{"compound": "amorphous SiO2 with 4.1×10¹⁴ OH/cm²", "system": "reaction O-[C4H12NSi]* + MoCl5 → O-MoCl4* + [C4H12NSi]Cl at a full inhibitor layer of bis(dimethylamino)dimethylsilane (bound by SiMe2(NMe2)2 + H* → SiC4H12N* + C2H7N; 2.1 per nm²), 1.45 nm² periodic slab, gas held at 10 Pa", "method": "transition-state theory on r2SCAN+rVV10", "remark": "not checked against measurements; one patch of a glass that a learned potential made; the slab has a lower form; with estimated vibrations", "log10 of net reaction events per site per second at 250 °C, disregarding competing reactions": -16.2, "log10 of net reaction events per site per second at 400 °C, disregarding competing reactions": -12.9, "log10 of net reaction events per site per second at 550 °C, disregarding competing reactions": -10.7}
{"compound": "slab model of the orthorhombic Pca21 HfO2 (010) surface (free-standing, 6 cation layers)", "system": "polar axis ∥ c, double-sided H2O adsorption at 3 per 26 Å² per face", "method": "r2SCAN+rVV10", "remark": "not checked against measurements; some molecules are loosely bound and turn easily; sensitive to the arrangement of H", "percent change in the distance between cation planes 1 and 2 with respect to the bulk (counting from the side with the higher vacuum level) [%]": -1.6, "percent change in the distance between cation planes 2 and 3 with respect to the bulk (counting from the side with the higher vacuum level) [%]": 0.0, "percent change in the distance between cation planes 3 and 4 with respect to the bulk (counting from the side with the higher vacuum level) [%]": -0.3, "percent change in the distance between cation planes 4 and 5 with respect to the bulk (counting from the side with the higher vacuum level) [%]": 0.0, "percent change in the distance between cation planes 5 and 6 with respect to the bulk (counting from the side with the higher vacuum level) [%]": -1.6}
{"compound": "low-density a-InGaZnO4 model with ρ = 5.53 g·cm⁻³", "system": "O atom (bonded to 2 Ga and 1 Zn at 1.82 to 2.07 Å), no defects, quench #2", "method": "LAK on r2SCAN geometries", "remark": "such values missed their lab check; a learned potential made the glass", "¹⁷O NMR quadrupolar coupling parameter C_Q [MHz]": -5.00}
{"compound": "reaction Al(N(CH3)2)(CH3)2* → Al(CH3)2* + N(CH3)2* on Mo(111)", "method": "harmonic transition-state theory on rev-vdW-DF2", "remark": "this method missed its lab check on barriers; only an estimate, as no saddle converged", "log10 k_f(200 °C) in s⁻¹": 7.9, "log10 k_f(300 °C) in s⁻¹": 8.9, "log10 k_f(400 °C) in s⁻¹": 9.6, "log10 of the reverse rate constant in s⁻¹ at 300 °C, per site at unit coverages": 9.4, "log10 of the reaction probability per gas-surface collision at 300 °C": 0.0}
{"compound": "MoCl5 adsorbed on Si(100)-(2×1), with one Cl on each dimer atom", "system": "coverage 0.85 per nm², intact", "method": "ωB97M-V//r2SCAN+rVV10", "remark": "not checked against measurements", "E_slab+ads − E_slab − E_ads,free [eV]": -0.45}
{"compound": "the reaction CHCCC* → CCCC* + H* on Ru(10-15)", "method": "harmonic transition-state theory on rev-vdW-DF2", "remark": "this method missed its lab check on barriers", "log10 k_f(200 °C) in s⁻¹": 7.5, "log10 k_f(300 °C) in s⁻¹": 8.5, "log10 k_f(400 °C) in s⁻¹": 9.1, "log10 of the reverse rate constant in s⁻¹ at 300 °C, per site at unit coverages": 6.3}